At the optB88-vdW level, C12H16Cl2AuN4O2 (P-1) (-0.8% biaxial strain in the (001) plane) (remark: doubtful: the average over energy may be far from the value at the Fermi level itself, and can even change the other way) shows a density of states within about 0.4 eV of the Fermi level of 0.074 states/eV per atom.